With PBEsol, we obtain for P3 Sb1 Si1 Sn1 Zn2 (P1, No. 1) a bulk modulus K of 72 GPa.
With r²SCAN, we obtain for O4 Rh1 V1 (I41md, No. 109) a cell volume per atom of 10.1 Å³/atom.